First-principles data

[HSE] In4AlAs5 in No. 119: calculated smallest direct gap = 0.860 eV